Calculated properties

ωB97M-V//r2SCAN+rVV10 predicts that the reaction Hf* + 4 F* + 2 HCOOH(g) → Hf vacancy + HfF2(HCOO)2(g) + 2 HF(g) at a top Hf atom (originally bonded to 5 F and 1 O) on a-HfO2 with an areal fluorine density of 6.7×10¹⁴ cm⁻² (1.19 nm² supercell) (remark: r2SCAN+rVV10 missed its lab check on which materials etch; one patch of a glass that a learned potential made; the surface is metastable, as it has a lower form) has a ΔE_rxn per atom removed (overall reaction) of 4.71 eV. optB88-vdW//PBE0-D3(BJ) predicts that the gas-phase reaction BHI2 → BHI + I (remark: not checked against measurements) has an enthalpy change for the reaction at 298 K of 333.1 kJ mol⁻¹.